First-principles data

At the DFT (PBEsol) level, the rhombohedral Zn4HgSe2Te3 (11-20) surface (space group No. 160) (film thickness 4.2 Å) shows a surface energy of 0.2 J/m2. At the BLYP level, the trigonal CdPb2SeTe2 (11-20) surface (space group No. 156) (film thickness 6.6 Å) (remark: doubtful: it includes the strain energy of another functional's geometry) shows a surface energy of 0.2 J/m2. According to BEEF-vdW, the trigonal Al3Cu4Ag (11-20) surface (space group No. 156) (film thickness 6.8 Å) (remark: doubtful: it includes the strain energy of another functional's geometry) has a surface energy of 1.1 J/m2. According to PET-OMat-S (machine-learned potential), the monoclinic Ag3Au (010) surface (space group No. 12) (film thickness 7.2 Å) has a surface energy of 0.9 J/m2. At the HSE06 hybrid DFT level, the orthorhombic Al4Ni2ScCa (010) surface (space group No. 38) (film thickness 6.0 Å) (remark: doubtful: it includes the strain energy of another functional's geometry) shows a surface energy of 1.6 J/m2. According to PET-OMat-S (machine-learned potential), the orthorhombic Cu6Ag (100) surface (space group No. 71) (film thickness 6.6 Å) has a surface energy of 1.5 J/m2. According to HSE06 hybrid DFT, the orthorhombic Bi2CdCa2 (010) surface (space group No. 36) (film thickness 17.5 Å) has a surface energy of 0.5 J/m2. At the DFT (PBEsol) level, the (110) surface of WRuGe2 (space group Fm-3m) (8.6 Å film) shows a surface energy of 1.4 J/m2. According to r2SCAN+SOC, the (11-20) surface of LaMnSbO6 (space group P312) (5.1 Å film) (remark: doubtful: it includes the strain energy of another functional's geometry) has a surface energy of 1.3 J/m2. At the r2SCAN+rVV10 level, the hexagonal Pt3Cr (0001) surface (space group No. 194) (film thickness 11.2 Å) shows a surface energy of 2.1 J/m2. According to HSE06 hybrid DFT, the (11-20) surface of Hf3NbN4 (space group R-3m) (4.7 Å film) (remark: doubtful: it includes the strain energy of another functional's geometry) has a surface energy of 2.8 J/m2. At the BEEF-vdW level, the orthorhombic Ti4MgN5 (001) surface (space group No. 71) (film thickness 14.9 Å) (remark: doubtful: it includes the strain energy of another functional's geometry) shows a surface energy of 2.9 J/m2. According to r2SCAN meta-GGA, the orthorhombic Mo6Nb5Ti (001) surface (space group No. 71) (film thickness 6.8 Å) has a surface energy of 2.7 J/m2. According to DFT-LDA, the hexagonal KTe (11-20) surface (space group No. 194) (film thickness 8.3 Å) (remark: doubtful: it includes the strain energy of another functional's geometry) has a surface energy of 0.3 J/m2. At the WC level, the hexagonal InSr3O (11-20) surface (space group No. 194) (film thickness 10.9 Å) (remark: doubtful: it includes the strain energy of another functional's geometry) shows a surface energy of 0.9 J/m2. At the DFT-LDA level, the monoclinic Rh7Nb3 (100) surface (space group No. 12) (film thickness 6.9 Å) (remark: doubtful: it includes the strain energy of another functional's geometry) shows a surface energy of 2.8 J/m2. At the BEEF-vdW level, the rhombohedral ZnAg2Sr (11-20) surface (space group No. 166) (film thickness 6.8 Å) (remark: doubtful: it includes the strain energy of another functional's geometry) shows a surface energy of 0.6 J/m2. At the SevenNet-l3i5 (machine-learned potential) level, the trigonal Pd2IrMg6 (0001) surface (space group No. 164) (film thickness 8.5 Å) shows a surface energy of 0.7 J/m2. According to PET-OMat-S (machine-learned potential), the orthorhombic NiVSi (100) surface (space group No. 62) (film thickness 5.9 Å) has a surface energy of 2.8 J/m2. At the MACE-MPA-0 (machine-learned potential) level, the orthorhombic Fe3B (010) surface (space group No. 62) (film thickness 6.5 Å) shows a surface energy of 3.1 J/m2. According to MACE-MPA-0 (machine-learned potential), the cubic Co2MnTa (110) surface (space group No. 225) (film thickness 6.2 Å) has a surface energy of 2.0 J/m2. According to MACE-MPA-0 (machine-learned potential), the monoclinic CsHSe (100) surface (space group No. 11) (film thickness 9.5 Å) has a surface energy of 0.2 J/m2. According to r2SCAN+rVV10, the (101) surface of Ti2Cr (space group I4/mmm) (5.8 Å film) has a surface energy of 2.7 J/m2. At the r2SCAN meta-GGA level, the hexagonal AgF (10-10) surface (space group No. 194) (film thickness 13.2 Å) shows a surface energy of 0.5 J/m2.